Calculated properties

SevenNet-l3i5 (machine-learned potential) gives rubidium replacing potassium in KO3Br in R3m (1 in every 7 substituted) a substitutional energy of 0.01 eV.

DFT-PBE predicts that In substituting for Ge in Ti2SiGe in Pmmm (1 in 8) (remark: doubtful: it includes the strain energy of another functional's geometry) has a substitutional energy of 1.20 eV.

DFT-r2SCAN gives cadmium replacing lithium in Li2FeCoO4 in R-3m (1 in every 8 substituted) (remark: doubtful: it includes the strain energy of another functional's geometry) a substitutional energy of 3.15 eV.

MACE-MPA-0 (machine-learned potential) predicts that P substituting for Te in MgZn3S3Te in P3m1 (1 in 4) has a substitutional energy of 0.43 eV.

PW91 gives iron replacing platinum in SnPtSe4 in Imma (1 in every 4 substituted) (remark: doubtful: it includes the strain energy of another functional's geometry) a substitutional energy of 0.80 eV.

PET-OMat-S+D3(BJ) (machine-learned potential) predicts that strontium replacing barium in BaSnS2 in P21/c (1 in every 8 substituted) has a substitutional energy of -0.01 eV.

MACE-MPA-0 (machine-learned potential) gives S substituting for C (next to 3 Ge and 1 Si) in GeSi3C in P1 (1 in 6) (remark: doubtful: it relaxed to a cell whose proportions differ from the given one's by over 8%) a substitutional energy of -0.70 eV.

DFT-PBE predicts that Ti substituting for B in w-BN in P63mc (1 in 24) has a substitutional energy of 5.49 eV.